Simulation summary

Calculations on LiNb3O8 in Cm with r2SCAN meta-GGA yield an average atomic basin volume of lithium from Bader analysis of 3.2 Å3, an average atomic basin volume of niobium from Bader analysis of 9.5 Å3 and an average atomic basin volume of oxygen from Bader analysis of 15.6 Å3.
With r2SCAN meta-GGA, we obtain for ZrRuC in P-62m an average atomic basin volume of zirconium from Bader analysis of 11.7 Å3, an average atomic basin volume of ruthenium from Bader analysis of 15.0 Å3 and an average atomic basin volume of carbon from Bader analysis of 11.2 Å3.
With r2SCAN+rVV10, we obtain for RbNb2PSe10 in Pc an average atomic basin volume of rubidium from Bader analysis of 29.9 Å3, an average atomic basin volume of niobium from Bader analysis of 13.3 Å3, an average atomic basin volume of phosphorus from Bader analysis of 14.5 Å3 and an average atomic basin volume of selenium from Bader analysis of 30.4 Å3.
Calculations on Ca2Ta2O7 in Cmcm with r2SCAN meta-GGA yield an average atomic basin volume of calcium from Bader analysis of 12.6 Å3, an average atomic basin volume of tantalum from Bader analysis of 9.0 Å3 and an average atomic basin volume of oxygen from Bader analysis of 14.7 Å3.
Calculations on LaCeO2Br2 in P4mm with r2SCAN+rVV10 yield an average atomic basin volume of lanthanum from Bader analysis of 19.2 Å3, an average atomic basin volume of cerium from Bader analysis of 18.7 Å3, an average atomic basin volume of oxygen from Bader analysis of 12.8 Å3 and an average atomic basin volume of bromine from Bader analysis of 31.1 Å3.
Calculations on SrAlTcO5 in C2/c with r2SCAN meta-GGA yield an average atomic basin volume of strontium from Bader analysis of 16.5 Å3, an average atomic basin volume of aluminum from Bader analysis of 3.6 Å3, an average atomic basin volume of technetium from Bader analysis of 9.5 Å3 and an average atomic basin volume of oxygen from Bader analysis of 14.6 Å3.
With r2SCAN meta-GGA, we obtain for Nb2AuSn in P4/mmm an average atomic basin volume of niobium from Bader analysis of 15.9 Å3, an average atomic basin volume of gold from Bader analysis of 22.1 Å3 and an average atomic basin volume of tin from Bader analysis of 19.5 Å3.
Calculations on Sr2I3Br in C2/m with r2SCAN+rVV10 yield an average atomic basin volume of strontium from Bader analysis of 20.3 Å3, an average atomic basin volume of iodine from Bader analysis of 54.5 Å3 and an average atomic basin volume of bromine from Bader analysis of 38.9 Å3.
Calculations on Ba3Cr2O8 in C2 with r2SCAN+U yield an average atomic basin volume of barium from Bader analysis of 22.9 Å3, an average atomic basin volume of chromium from Bader analysis of 7.5 Å3 and an average atomic basin volume of oxygen from Bader analysis of 15.0 Å3.
With r2SCAN meta-GGA, we obtain for Mg3Zr3N in Fd-3m an average atomic basin volume of magnesium from Bader analysis of 9.5 Å3, an average atomic basin volume of zirconium from Bader analysis of 26.6 Å3 and an average atomic basin volume of nitrogen from Bader analysis of 13.9 Å3.
Calculations on Ag2InSnTe4 in I-42m with r2SCAN+rVV10 yield an average atomic basin volume of silver from Bader analysis of 25.7 Å3, an average atomic basin volume of indium from Bader analysis of 25.4 Å3, an average atomic basin volume of tin from Bader analysis of 30.1 Å3 and an average atomic basin volume of tellurium from Bader analysis of 42.2 Å3.
Calculations on Sc6Au5In in Immm with r2SCAN meta-GGA yield an average atomic basin volume of scandium from Bader analysis of 11.3 Å3, an average atomic basin volume of gold from Bader analysis of 28.8 Å3 and an average atomic basin volume of indium from Bader analysis of 26.0 Å3.